Simulation summary

## Sr2CdO2I2 (space group #14)
r²SCAN+rVV10 results
average net Bader charge per Sr atom: 1.58 e
average net Bader charge per Cd atom: 1.03 e
average net Bader charge per O atom: -1.38 e
average net Bader charge per I atom: -0.72 e

## LiMnBr4 (space group #10)
r²SCAN+U+rVV10 results
average net Bader charge per Li atom: 0.90 e
average net Bader charge per Mn atom: 1.42 e
average net Bader charge per Br atom: -0.58 e

## Yb2Fe12P7 (space group #174)
r2SCAN meta-GGA results
average net Bader charge per Yb atom: 1.42 e
average net Bader charge per Fe atom: 0.43 e
average net Bader charge per P atom: -1.15 e

## C16H15N2O3P (space group #2)
r²SCAN+rVV10 results
average net Bader charge per C atom: 0.07 e
average net Bader charge per H atom: 0.16 e
average net Bader charge per P atom: 3.68 e
average net Bader charge per O atom: -1.52 e
average net Bader charge per N atom: -1.34 e

## C12H6N4O2Zn (space group #7)
r²SCAN+rVV10 results
average net Bader charge per Zn atom: 1.34 e
average net Bader charge per C atom: 0.22 e
average net Bader charge per O atom: -1.26 e
average net Bader charge per N atom: -0.47 e
average net Bader charge per H atom: 0.08 e

## Sr8AsP3Cl4 (space group #166)
r²SCAN+rVV10 results
average net Bader charge per Sr atom: 1.46 e
average net Bader charge per As atom: -2.00 e
average net Bader charge per P atom: -2.03 e
average net Bader charge per Cl atom: -0.90 e

## NbS2 (space group #63)
r²SCAN+rVV10 results
average net Bader charge per Nb atom: 1.73 e
average net Bader charge per S atom: -0.87 e

## (NH3OH)C3H2O2N9 (space group P1)
r²SCAN+rVV10 results
average net Bader charge per C atom: 1.55 e
average net Bader charge per H atom: 0.53 e
average net Bader charge per O atom: -0.63 e
average net Bader charge per N atom: -0.60 e

## CaRuN3 (space group #10)
r2SCAN meta-GGA results
average net Bader charge per Ca atom: 1.49 e
average net Bader charge per Ru atom: 0.90 e
average net Bader charge per N atom: -0.80 e

## Sc2NiPt3Ga2 (space group #156)
r2SCAN meta-GGA results
average net Bader charge per Sc atom: 1.70 e
average net Bader charge per Ni atom: -0.41 e
average net Bader charge per Pt atom: -1.33 e
average net Bader charge per Ga atom: 0.49 e

## TmCuPb (space group P63mc)
r2SCAN meta-GGA results
average net Bader charge per Tm atom: 1.55 e
average net Bader charge per Cu atom: -0.54 e
average net Bader charge per Pb atom: -1.01 e

## In (space group R-3m)
r2SCAN meta-GGA results
average net Bader charge per In atom: 0.00 e